Simulation summary

r²SCAN+rVV10 run on tetragonal BaAg4Te3 [P4/mmm], (102) surface plane, top layer Ag, then AgTe finished: occupied surface-state energy relative to the VBM = 0.13 eV, azimuthally averaged tensile surface stress = 0.3 N/m
r²SCAN+rVV10 run on orthorhombic Ba2Ge2Te5 [Pna21], (010) surface plane, top layer Te, then GeTe, Te and Te finished: occupied surface-state energy relative to the VBM = 0.23 eV, azimuthally averaged tensile surface stress = 0.1 N/m
DFT (r2SCAN) run on orthorhombic Y2WO6 [P212121], (011) surface plane, top layer a half layer of O, then a half layer of O and WO finished: occupied surface-state energy relative to the VBM = 0.56 eV, azimuthally averaged tensile surface stress = -0.4 N/m
DFT (r2SCAN) run on rhombohedral LaAu3F12 [R-3c], (10-11) surface plane, top layer F, then F and F finished: occupied surface-state energy relative to the VBM = 0.55 eV, azimuthally averaged tensile surface stress = 0.4 N/m
DFT (r2SCAN) run on reidite (ZrSiO4) [I41/a], (001) surface plane, top layer 2 O, then ZrSi finished: occupied surface-state energy relative to the VBM = 0.19 eV, azimuthally averaged tensile surface stress = 3.9 N/m
r²SCAN+U run on MnSb2O6 [P-31m], (0001) surface, ending in half a plane of Mn over 3 O finished: occupied surface-state energy relative to the VBM = 0.16 eV, azimuthally averaged tensile surface stress = -2.1 N/m
DFT (r2SCAN) run on pyrite-type MgO2, (110) surface plane, top layer O, then Mg2O2 finished: occupied surface-state energy relative to the VBM = 1.15 eV, unoccupied surface-state position below the conduction band edge = 0.50 eV, azimuthally averaged tensile surface stress = 0.3 N/m
r²SCAN+U run on tetragonal GeVO4 [I41md], (100) surface plane, top layer O, then GeVO2 finished: occupied surface-state energy relative to the VBM = 0.91 eV, azimuthally averaged tensile surface stress = 2.4 N/m
DFT (r2SCAN) run on La3BiO7 [Cmcm], (011) surface, ending in 2 O over O and 2 O finished: occupied surface-state energy relative to the VBM = 1.05 eV, azimuthally averaged tensile surface stress = 0.6 N/m
DFT (r2SCAN) run on monoclinic (NH4)3Ga2(PO4)3 [C2/c], (20-1) surface plane, top layer O, then O, O and 3 H finished: occupied surface-state energy relative to the VBM = 0.39 eV, unoccupied surface-state position below the conduction band edge = 0.12 eV, azimuthally averaged tensile surface stress = 2.1 N/m
r²SCAN+rVV10 run on orthorhombic Ag2TeS3 [Cmc21], (010) surface plane, top layer Ag2S2, then S finished: occupied surface-state energy relative to the VBM = 0.47 eV, azimuthally averaged tensile surface stress = -0.6 N/m
r²SCAN+rVV10 run on orthorhombic BaYCuSe3 [Cmcm], (011) surface plane, top layer Cu, then Se finished: occupied surface-state energy relative to the VBM = 0.48 eV, azimuthally averaged tensile surface stress = 0.9 N/m
DFT (r2SCAN) run on rhombohedral HgCdO2 [R-3m], (01-12) surface plane, top layer O, then HgCd finished: occupied surface-state energy relative to the VBM = 0.29 eV, azimuthally averaged tensile surface stress = 0.3 N/m
DFT (r2SCAN) run on orthorhombic BaSbO2Cl [Cmcm], (130) surface plane, top layer Cl, then SbO2 finished: occupied surface-state energy relative to the VBM = 0.16 eV, azimuthally averaged tensile surface stress = 0.4 N/m
DFT (r2SCAN) run on SbO(PO4) [C2/c], (11-1) surface, ending in half a plane of Sb over O finished: occupied surface-state energy relative to the VBM = 1.48 eV, azimuthally averaged tensile surface stress = -0.2 N/m
r²SCAN+rVV10 run on rhombohedral Ba3GdInS6 [R-3c], (10-11) surface plane, top layer a half layer of In, then S finished: occupied surface-state energy relative to the VBM = 0.89 eV, unoccupied surface-state position below the conduction band edge = 0.77 eV, azimuthally averaged tensile surface stress = 0.3 N/m
DFT (r2SCAN) run on monoclinic AgZrO(AsO4) [C2/c], (100) surface plane, top layer O, then O and AgZrOAs finished: occupied surface-state energy relative to the VBM = 0.25 eV, azimuthally averaged tensile surface stress = 1.7 N/m
DFT (r2SCAN) run on Mg(NO3)2 [Pa-3], (110) surface, ending in half a plane of O over half a plane of O and NO finished: occupied surface-state energy relative to the VBM = 1.01 eV, unoccupied surface-state position below the conduction band edge = 0.33 eV, azimuthally averaged tensile surface stress = 0.5 N/m
DFT (r2SCAN) run on tetragonal Ag2MnGeS4 [I-4], (110) surface plane, top layer a half layer of AgMn, then S finished: occupied surface-state energy relative to the VBM = 0.12 eV, azimuthally averaged tensile surface stress = 0.4 N/m
r²SCAN+U run on triclinic SrNi2(PO4)2 [P-1], (01-1) surface plane, top layer O, then O and O finished: occupied surface-state energy relative to the VBM = 0.11 eV, unoccupied surface-state position below the conduction band edge = 0.51 eV, azimuthally averaged tensile surface stress = 0.9 N/m
DFT (r2SCAN) run on CdSO4 [Cmcm], (010) surface, ending in 2 O over S finished: occupied surface-state energy relative to the VBM = 0.41 eV, unoccupied surface-state position below the conduction band edge = 0.28 eV, azimuthally averaged tensile surface stress = 1.6 N/m
DFT (r2SCAN) run on monoclinic Y4TiO4Se4 [C2/m], (20-1) surface plane, top layer Se, then Y finished: occupied surface-state energy relative to the VBM = 0.40 eV, azimuthally averaged tensile surface stress = 0.0 N/m
DFT (r2SCAN) run on Ca2V2O7 [C2/m], (010) surface, ending in Ca over 2 O finished: occupied surface-state energy relative to the VBM = 0.10 eV, azimuthally averaged tensile surface stress = -0.1 N/m
DFT (r2SCAN) run on cubic Sr(NO3)2 [Pa-3], (100) surface plane, top layer 2 O, then N, O, Sr, O, N and O finished: occupied surface-state energy relative to the VBM = 0.69 eV, azimuthally averaged tensile surface stress = 0.5 N/m
DFT (r2SCAN) run on tetragonal Ca2Al(SO4)2ClF2·4H2O [I4/m], (100) surface plane, top layer 2 H (out of O2H2), then O, 2 O (out of O2H2) and 2 H finished: occupied surface-state energy relative to the VBM = 0.31 eV, azimuthally averaged tensile surface stress = 0.6 N/m
r²SCAN+U run on tetragonal TiTaO4 [I41md], (100) surface plane, top layer O, then TiTaO2 finished: occupied surface-state energy relative to the VBM = 0.54 eV, azimuthally averaged tensile surface stress = 1.1 N/m
DFT (r2SCAN) run on rhombohedral Mg3N2 [R-3c], (0001) surface plane, top layer N, then 3 Mg finished: occupied surface-state energy relative to the VBM = 0.37 eV, unoccupied surface-state position below the conduction band edge = 0.29 eV, azimuthally averaged tensile surface stress = -1.4 N/m
DFT (r2SCAN) run on BaP2O6 [P212121], (011) surface, ending in BaO over PO2 finished: occupied surface-state energy relative to the VBM = 0.65 eV, unoccupied surface-state position below the conduction band edge = 1.35 eV, azimuthally averaged tensile surface stress = -0.2 N/m
r²SCAN+U run on hexagonal K2MnF6 [P63mc], (11-20) surface plane, top layer 2 F, then K2MnF2 finished: occupied surface-state energy relative to the VBM = 0.48 eV, azimuthally averaged tensile surface stress = 0.0 N/m
DFT (r2SCAN) run on Al2TiO5 [Cmc21], (010) surface, ending in O over O and Ti finished: occupied surface-state energy relative to the VBM = 0.39 eV, unoccupied surface-state position below the conduction band edge = 0.17 eV, azimuthally averaged tensile surface stress = 0.8 N/m
r²SCAN+rVV10 run on monoclinic C4H4BrCsN2O3 [P21/c], (001) surface plane, top layer H, then O finished: occupied surface-state energy relative to the VBM = 0.22 eV, azimuthally averaged tensile surface stress = 0.0 N/m
DFT (r2SCAN) run on tetragonal HfTi2Ni4Sb4 [I-42m], (101) surface plane, top layer a half layer of Sb, then Ni finished: occupied surface-state energy relative to the VBM = 0.38 eV, unoccupied surface-state position below the conduction band edge = 0.27 eV, azimuthally averaged tensile surface stress = 1.2 N/m